First-principles data

crystal; space group; functional; result
vanadium molybdenum phosphide VMoP2; P-3m1, #164; r2SCAN; "ε2 at 3 eV excluding the intraband (Drude) term 18; ε2 at 5 eV excluding the intraband (Drude) term 13"
ZnGa5Al intermetallic; P4/mmm, #123; r2SCAN; "ε2 at 3 eV excluding the intraband (Drude) term 7.7; ε2 at 5 eV excluding the intraband (Drude) term 1.5"
FeRuAl2 intermetallic; P4/mmm, #123; r2SCAN; "ε2 at 0.5 eV excluding the intraband (Drude) term 71; ε2 at 0.75 eV excluding the intraband (Drude) term 50; ε2 at 1 eV excluding the intraband (Drude) term 27; ε2 at 1.25 eV excluding the intraband (Drude) term 22; ε2 at 1.5 eV excluding the intraband (Drude) term 32; ε2 at 2 eV excluding the intraband (Drude) term 20"
calcium palladium silicide Ca2PdSi; P2_1/m, #11; r2SCAN; "ε2 at 0.5 eV excluding the intraband (Drude) term 17; ε2 at 0.75 eV excluding the intraband (Drude) term 18; ε2 at 1 eV excluding the intraband (Drude) term 16; ε2 at 1.25 eV excluding the intraband (Drude) term 27; ε2 at 1.5 eV excluding the intraband (Drude) term 21; ε2 at 2 eV excluding the intraband (Drude) term 13"
hafnium niobium nitride HfNbN; P4/nmm, #129; r2SCAN; "ε2 at 3 eV excluding the intraband (Drude) term 9.3; ε2 at 5 eV excluding the intraband (Drude) term 11"
SrLaAg2 intermetallic; P4/mmm, #123; r2SCAN; "ε2 at 3 eV excluding the intraband (Drude) term 7.0; ε2 at 5 eV excluding the intraband (Drude) term 4.8"
Mg (magnesium); Im-3m, #229; r2SCAN; "ε2 at 3 eV excluding the intraband (Drude) term 1.9; ε2 at 5 eV excluding the intraband (Drude) term 0.38"
calcium lanthanum aluminum nitride CaLa2AlN; P4/mmm, #123; r2SCAN+rVV10; "ε2 at 0.5 eV excluding the intraband (Drude) term 30; ε2 at 0.75 eV excluding the intraband (Drude) term 19; ε2 at 1 eV excluding the intraband (Drude) term 15; ε2 at 1.25 eV excluding the intraband (Drude) term 17; ε2 at 1.5 eV excluding the intraband (Drude) term 17; ε2 at 2 eV excluding the intraband (Drude) term 18"
potassium strontium fluoride KSrF4; I4_1/amd, #141; r2SCAN; "ε2 at 0.5 eV excluding the intraband (Drude) term 0.50; ε2 at 0.75 eV excluding the intraband (Drude) term 0.13; ε2 at 1 eV excluding the intraband (Drude) term 0.24; ε2 at 1.25 eV excluding the intraband (Drude) term 0.56; ε2 at 1.5 eV excluding the intraband (Drude) term 0.34; ε2 at 2 eV excluding the intraband (Drude) term 0.14"
strontium gallium fluoride SrGaF6; R-3m, #166; r2SCAN; "ε2 at 3 eV excluding the intraband (Drude) term 0.09; ε2 at 5 eV excluding the intraband (Drude) term 0.01"
yttrium magnesium antimonide Y6Mg23Sb; Fm-3m, #225; r2SCAN; "ε2 at 3 eV excluding the intraband (Drude) term 8.8; ε2 at 5 eV excluding the intraband (Drude) term 2.8"
Ni7Sn2GeAs2; I4/mmm, #139; r2SCAN; "ε2 at 3 eV excluding the intraband (Drude) term 11; ε2 at 5 eV excluding the intraband (Drude) term 7.0"
Sr5Pd2In intermetallic; I4/mcm, #140; r2SCAN; "ε2 at 0.5 eV excluding the intraband (Drude) term 52; ε2 at 0.75 eV excluding the intraband (Drude) term 33; ε2 at 1 eV excluding the intraband (Drude) term 27; ε2 at 1.25 eV excluding the intraband (Drude) term 24; ε2 at 1.5 eV excluding the intraband (Drude) term 20; ε2 at 2 eV excluding the intraband (Drude) term 13"
Fe3Rh4Ga intermetallic; P4/mmm, #123; r2SCAN; "ε2 at 3 eV excluding the intraband (Drude) term 23; ε2 at 5 eV excluding the intraband (Drude) term 6.2"
strontium zinc gallium germanide Sr2Zn4Ga3Ge; P-4m2, #115; r2SCAN; "ε2 at 3 eV excluding the intraband (Drude) term 15; ε2 at 5 eV excluding the intraband (Drude) term 5.5"
strontium platinum indium silicide Sr2Pt3InSi4; P-4m2, #115; r2SCAN; "ε2 at 0.5 eV excluding the intraband (Drude) term 62; ε2 at 0.75 eV excluding the intraband (Drude) term 31; ε2 at 1 eV excluding the intraband (Drude) term 20; ε2 at 1.25 eV excluding the intraband (Drude) term 18; ε2 at 1.5 eV excluding the intraband (Drude) term 18; ε2 at 2 eV excluding the intraband (Drude) term 10"
lanthanum osmium germanide LaOsGe3; I4mm, #107; r2SCAN; "ε2 at 3 eV excluding the intraband (Drude) term 16; ε2 at 5 eV excluding the intraband (Drude) term 11"
dysprosium palladium arsenide DyPdAs; Pnma, #62; r2SCAN; "ε2 at 3 eV excluding the intraband (Drude) term 15; ε2 at 5 eV excluding the intraband (Drude) term 9.0"
Lu2Au2Sn; P42/mnm; r2SCAN; "ε2 at 0.5 eV excluding the intraband (Drude) term 70; ε2 at 0.75 eV excluding the intraband (Drude) term 55; ε2 at 1 eV excluding the intraband (Drude) term 54; ε2 at 1.25 eV excluding the intraband (Drude) term 37; ε2 at 1.5 eV excluding the intraband (Drude) term 30; ε2 at 2 eV excluding the intraband (Drude) term 24"
platinum copper boride Pt8Cu3B2; C2/m, #12; r2SCAN; "ε2 at 0.5 eV excluding the intraband (Drude) term 66; ε2 at 0.75 eV excluding the intraband (Drude) term 52; ε2 at 1 eV excluding the intraband (Drude) term 45; ε2 at 1.25 eV excluding the intraband (Drude) term 33; ε2 at 1.5 eV excluding the intraband (Drude) term 26; ε2 at 2 eV excluding the intraband (Drude) term 21"
scandium hafnium boride ScHf2B6; P6/mmm, #191; r2SCAN; "ε2 at 3 eV excluding the intraband (Drude) term 15; ε2 at 5 eV excluding the intraband (Drude) term 7.0"
TiMo2Se2S4; P3m1, #156; r2SCAN+rVV10; "ε2 at 0.5 eV excluding the intraband (Drude) term 6.7; ε2 at 0.75 eV excluding the intraband (Drude) term 9.1; ε2 at 1 eV excluding the intraband (Drude) term 3.3; ε2 at 1.25 eV excluding the intraband (Drude) term 3.2; ε2 at 1.5 eV excluding the intraband (Drude) term 5.5; ε2 at 2 eV excluding the intraband (Drude) term 4.2"
LaPd2ZnAl intermetallic; I-4m2, #119; r2SCAN; "ε2 at 3 eV excluding the intraband (Drude) term 9.1; ε2 at 5 eV excluding the intraband (Drude) term 5.3"
Fe7Ga intermetallic; I4/mmm, #139; r2SCAN; "ε2 at 3 eV excluding the intraband (Drude) term 16; ε2 at 5 eV excluding the intraband (Drude) term 5.8"
La6P5S; C2/m, #12; r2SCAN+rVV10; "ε2 at 0.5 eV excluding the intraband (Drude) term 0.35; ε2 at 0.75 eV excluding the intraband (Drude) term 0.11; ε2 at 1 eV excluding the intraband (Drude) term 0.05; ε2 at 1.25 eV excluding the intraband (Drude) term 0.42; ε2 at 1.5 eV excluding the intraband (Drude) term 3.2; ε2 at 2 eV excluding the intraband (Drude) term 6.7"
V2Mn3Ga intermetallic; Cmmm, #65; r2SCAN; "ε2 at 0.5 eV excluding the intraband (Drude) term 37; ε2 at 0.75 eV excluding the intraband (Drude) term 24; ε2 at 1 eV excluding the intraband (Drude) term 19; ε2 at 1.25 eV excluding the intraband (Drude) term 20; ε2 at 1.5 eV excluding the intraband (Drude) term 20; ε2 at 2 eV excluding the intraband (Drude) term 20"
La2PdCuAs2O2; P-4m2, #115; r2SCAN; "ε2 at 0.5 eV excluding the intraband (Drude) term 15; ε2 at 0.75 eV excluding the intraband (Drude) term 11; ε2 at 1 eV excluding the intraband (Drude) term 1.7; ε2 at 1.25 eV excluding the intraband (Drude) term 0.89; ε2 at 1.5 eV excluding the intraband (Drude) term 0.88; ε2 at 2 eV excluding the intraband (Drude) term 1.2"
La2NiCuBi4 intermetallic; P-4m2, #115; r2SCAN+rVV10; "ε2 at 0.5 eV excluding the intraband (Drude) term 61; ε2 at 0.75 eV excluding the intraband (Drude) term 35; ε2 at 1 eV excluding the intraband (Drude) term 18; ε2 at 1.25 eV excluding the intraband (Drude) term 12; ε2 at 1.5 eV excluding the intraband (Drude) term 11; ε2 at 2 eV excluding the intraband (Drude) term 15"
Cu5Al intermetallic; P-62m, #189; r2SCAN; "ε2 at 0.5 eV excluding the intraband (Drude) term 25; ε2 at 0.75 eV excluding the intraband (Drude) term 17; ε2 at 1 eV excluding the intraband (Drude) term 27; ε2 at 1.25 eV excluding the intraband (Drude) term 31; ε2 at 1.5 eV excluding the intraband (Drude) term 26; ε2 at 2 eV excluding the intraband (Drude) term 7.9"
RbAu4Ga4 intermetallic; I4/m, #87; r2SCAN; "ε2 at 0.5 eV excluding the intraband (Drude) term 12; ε2 at 0.75 eV excluding the intraband (Drude) term 20; ε2 at 1 eV excluding the intraband (Drude) term 31; ε2 at 1.25 eV excluding the intraband (Drude) term 29; ε2 at 1.5 eV excluding the intraband (Drude) term 29; ε2 at 2 eV excluding the intraband (Drude) term 32"
lanthanum nickel phosphide La2NiP; Cmcm, #63; r2SCAN+rVV10; "ε2 at 0.5 eV excluding the intraband (Drude) term 41; ε2 at 0.75 eV excluding the intraband (Drude) term 25; ε2 at 1 eV excluding the intraband (Drude) term 21; ε2 at 1.25 eV excluding the intraband (Drude) term 14; ε2 at 1.5 eV excluding the intraband (Drude) term 12; ε2 at 2 eV excluding the intraband (Drude) term 12"
ordered Ta1.5Nb1.5Rh; Pmm2, #25; r2SCAN; "ε2 at 3 eV excluding the intraband (Drude) term 19; ε2 at 5 eV excluding the intraband (Drude) term 12"